Simulation summary

compound  space group  case  functional  remark  result
MoNTa  P4/nmm, tetragonal  -  HISS+SOC  -  DOS within ~0.4 eV of EF 0.200 states/eV per atom
Ta10Nb  C2/m  (001) surface, 7.1 Å film  HSE06  -  DOS within ~0.2 eV of EF 0.698 states/eV per atom
Nb8Pd  -  (001)-oriented slab, parent-cubic {110} orientation, thickness of about 14 Å, with replacement of the outermost niobium by tantalum  PBEsol+DMFT  -  maximum dynamically screened moment of a d shell in the paramagnetic state 0.120 Bohr magnetons; highest instantaneous on-site magnetic moment of the d electrons 1.739 Bohr magnetons; quasiparticle mass enhancement 1/Z 1.065
C3Hf2Ta2  C2/m, monoclinic  -  AM05  -  calculated band gap 0.00 eV
Cs6Li9S2Br13  P1  far pair  HSE06  -  minimum S–S separation 4.463 angstrom
Ir4Pt5  I4/mmm, tetragonal  (110) facet, 11.7 Å thin film  HSE12s  -  workfunction 5.80 eV
Hf5IrNi2  Fmmm, orthorhombic  Ir_{Ni} (q = 0) defect, 32-atom cell, chemical potentials of the pure elements  PBEsol  -  formation energy -0.75 eV
NbTa6  C2/m, monoclinic  -  SevenNet-l3i5 (machine-learned potential)  -  incompressibility 194 GPa
Al4As4InSb  R3m, rhombohedral  (11-20) facet, 6.2 Å thin film  PBEsol  -  electron affinity χ 4.98 eV
Hf2Se6Ti  C2/m, monoclinic  -  rev-vdW-DF2  -  volume 23.8 Å3/atom
NaAcPo2  R-3m  -  r2SCAN  -  volume 39.4 Å3/atom
Hf2RhAu3  P4mm  neutral Au vacancy (next to 1 Au, 5 Hf and 4 Rh), 24-atom cell  LDA  -  DOS within ~0.4 eV of EF 0.458 states/eV per atom
La2O4Zn  C2/m, monoclinic  S_{O} defect (site 4 of 4), x_S = 6.25%  HSE06  -  average distance from the dopant site to its nearest neighbor 2.164 angstrom; per-atom volume change ΔV/V0 2.504 %
ordered In0.5Al0.5Sb  Pm, monoclinic  Ga_{In} defect (site 3 of 3), 1 of 12 replaced  PBEsol  -  energy of substitution -0.07 eV
CaNSnY2  P4/mmm, tetragonal  B_{i} (q = 0) defect, 30-atom cell, chemical potentials of the pure elements  r2SCAN  -  formation energy 1.15 eV
Mo4TaTi  Cmmm, orthorhombic  (010) facet, 19.1 Å thin film  r2SCAN+SOC  -  workfunction 3.91 eV
S8Se2TaW4  P1, triclinic  P_{Se} defect (site 2 of 2), 1 of 4 replaced  HSE12s  doubtful: the average over energy may be far from the value at the Fermi level itself, and can even change the other way  DOS within ~0.4 eV of EF 0.231 states/eV per atom
Ni3Cu4  C2/m  -  MEAM (force field)  -  volume 11.7 Å3/atom
Al3As4Ca4GaO4  Cm, monoclinic  -  r2SCAN  -  electron effective mass m* 0.32 mₑ
Ge4Se2SnTe3  R3m, rhombohedral  Sb_{Se} defect (site 1 of 2), 1 of 8 replaced  r2SCAN  -  length of lattice vector a 4.123 angstrom; cell length c 55.21 angstrom; mean dopant-site bond length (CN = 6) 2.922 angstrom; per-atom volume change ΔV/V0 -0.296 %
MnRh4Ti5  P4/mmm, tetragonal  (110) facet, 4.2 Å thin film  r2SCAN  -  workfunction 4.25 eV
Co3Ni  Pmmn, orthorhombic  (001) facet, 12.8 Å thin film  r2SCAN  -  γ_surf 2.41 J/m^2
C4O3Ti8  C2/m, monoclinic  C_{i} (q = 0) defect, periodic cell with 30 atoms  r2SCAN  -  DOS within ~0.4 eV of EF 0.356 states/eV per atom
RuSeTe  P21/c, monoclinic  Bi_{Te} defect, 1 of 8 replaced  PBEsol  -  energy of substitution 0.95 eV